Calculations on Ca3Mg2Al (space group Cmmm) with DFT-r2SCAN yield an interband ε2 at 0.5 eV of 102, an interband ε2 at 0.75 eV of 30, an interband ε2 at 1 eV of 12, an interband ε2 at 1.25 eV of 11, an interband ε2 at 1.5 eV of 13 and an interband ε2 at 2 eV of 12.
Calculations on MnPdAuAl (space group F-43m) with DFT-r2SCAN yield an interband ε2 at 0.5 eV of 40, an interband ε2 at 0.75 eV of 21, an interband ε2 at 1 eV of 12, an interband ε2 at 1.25 eV of 13, an interband ε2 at 1.5 eV of 10 and an interband ε2 at 2 eV of 3.8.
Calculations on SrIrAl (space group Pbcm) with DFT-r2SCAN yield an interband ε2 at 3 eV of 9.3 and an interband ε2 at 5 eV of 4.8.
With DFT-r2SCAN, we obtain for Sr2Ca2Pd15 (space group R-3m) an interband ε2 at 3 eV of 9.4 and an interband ε2 at 5 eV of 5.4.
With DFT-r2SCAN, we obtain for Zr2Ni3Ga (space group P63/mmc) an interband ε2 at 0.5 eV of 83, an interband ε2 at 0.75 eV of 66, an interband ε2 at 1 eV of 57, an interband ε2 at 1.25 eV of 40, an interband ε2 at 1.5 eV of 34 and an interband ε2 at 2 eV of 26.
Calculations on Ba3In2Ga2Ge4 (space group P-3m1) with DFT-r2SCAN yield an interband ε2 at 0.5 eV of 23, an interband ε2 at 0.75 eV of 6.5, an interband ε2 at 1 eV of 6.9, an interband ε2 at 1.25 eV of 14, an interband ε2 at 1.5 eV of 17 and an interband ε2 at 2 eV of 14.
With r²SCAN+rVV10, we obtain for CsBeP (space group P4/nmm) an interband ε2 at 3 eV of 2.8 and an interband ε2 at 5 eV of 6.6.
Calculations on CaMgIn3 (space group I-4m2) with DFT-r2SCAN yield an interband ε2 at 3 eV of 18 and an interband ε2 at 5 eV of 3.5.
With DFT-r2SCAN, we obtain for LaRhAs (space group I41md) an interband ε2 at 0.5 eV of 27, an interband ε2 at 0.75 eV of 15, an interband ε2 at 1 eV of 21, an interband ε2 at 1.25 eV of 25, an interband ε2 at 1.5 eV of 17 and an interband ε2 at 2 eV of 21.
Calculations on Ta4CrMn3 (space group P4/mmm) with DFT-r2SCAN yield an interband ε2 at 3 eV of 28 and an interband ε2 at 5 eV of 15.
Calculations on Ti6MoPd (space group I4/mmm) with DFT-r2SCAN yield an interband ε2 at 0.5 eV of 88, an interband ε2 at 0.75 eV of 70, an interband ε2 at 1 eV of 48, an interband ε2 at 1.25 eV of 33, an interband ε2 at 1.5 eV of 29 and an interband ε2 at 2 eV of 24.
With DFT-r2SCAN, we obtain for La7Al (space group Fm-3m) an interband ε2 at 3 eV of 8.5 and an interband ε2 at 5 eV of 5.2.
Calculations on LaMg4Sn2 (space group P42/mnm) with DFT-r2SCAN yield an interband ε2 at 0.5 eV of 39, an interband ε2 at 0.75 eV of 40, an interband ε2 at 1 eV of 36, an interband ε2 at 1.25 eV of 27, an interband ε2 at 1.5 eV of 22 and an interband ε2 at 2 eV of 22.
With DFT-r2SCAN, we obtain for Y5ScIr6 (space group Cmmm) an interband ε2 at 3 eV of 7.5 and an interband ε2 at 5 eV of 12.
Calculations on ScHfGe (space group P4/nmm) with DFT-r2SCAN yield an interband ε2 at 0.5 eV of 38, an interband ε2 at 0.75 eV of 31, an interband ε2 at 1 eV of 22, an interband ε2 at 1.25 eV of 19, an interband ε2 at 1.5 eV of 20 and an interband ε2 at 2 eV of 21.
Calculations on RuBi4 (space group P4/nbm) with r²SCAN+rVV10 yield an interband ε2 at 0.5 eV of 78, an interband ε2 at 0.75 eV of 51, an interband ε2 at 1 eV of 37, an interband ε2 at 1.25 eV of 28, an interband ε2 at 1.5 eV of 24 and an interband ε2 at 2 eV of 28.
Calculations on PrIrGe2 (space group Immm) with DFT-r2SCAN yield an interband ε2 at 0.5 eV of 45, an interband ε2 at 0.75 eV of 28, an interband ε2 at 1 eV of 28, an interband ε2 at 1.25 eV of 18, an interband ε2 at 1.5 eV of 17 and an interband ε2 at 2 eV of 15.
With DFT-r2SCAN, we obtain for CaPd14Bi (space group P4/mmm) an interband ε2 at 0.5 eV of 115, an interband ε2 at 0.75 eV of 68, an interband ε2 at 1 eV of 49, an interband ε2 at 1.25 eV of 37, an interband ε2 at 1.5 eV of 28 and an interband ε2 at 2 eV of 18.
With r²SCAN+rVV10, we obtain for PaHSeI (space group R3m) an interband ε2 at 0.5 eV of 5.4, an interband ε2 at 0.75 eV of 2.7, an interband ε2 at 1 eV of 2.1, an interband ε2 at 1.25 eV of 1.4, an interband ε2 at 1.5 eV of 0.78 and an interband ε2 at 2 eV of 0.20.
Calculations on Ca2Ni5Zn12 (space group R-3m) with DFT-r2SCAN yield an interband ε2 at 0.5 eV of 117, an interband ε2 at 0.75 eV of 65, an interband ε2 at 1 eV of 39, an interband ε2 at 1.25 eV of 32, an interband ε2 at 1.5 eV of 23 and an interband ε2 at 2 eV of 16.
Calculations on Rh5Zn4Ga (space group P4/mmm) with DFT-r2SCAN yield an interband ε2 at 0.5 eV of 32, an interband ε2 at 0.75 eV of 16, an interband ε2 at 1 eV of 13, an interband ε2 at 1.25 eV of 11, an interband ε2 at 1.5 eV of 11 and an interband ε2 at 2 eV of 13.
Calculations on SrMg2Ga4 (space group Immm) with DFT-r2SCAN yield an interband ε2 at 0.5 eV of 32, an interband ε2 at 0.75 eV of 15, an interband ε2 at 1 eV of 14, an interband ε2 at 1.25 eV of 13, an interband ε2 at 1.5 eV of 14 and an interband ε2 at 2 eV of 20.
With DFT-r2SCAN, we obtain for Y3Pd2PtSn3 (space group P-62m) an interband ε2 at 0.5 eV of 10, an interband ε2 at 0.75 eV of 5.4, an interband ε2 at 1 eV of 13, an interband ε2 at 1.25 eV of 26, an interband ε2 at 1.5 eV of 39 and an interband ε2 at 2 eV of 17.
Calculations on La2MgPd4Sb3 (space group P-4m2) with DFT-r2SCAN yield an interband ε2 at 0.5 eV of 62, an interband ε2 at 0.75 eV of 32, an interband ε2 at 1 eV of 24, an interband ε2 at 1.25 eV of 15, an interband ε2 at 1.5 eV of 15 and an interband ε2 at 2 eV of 13.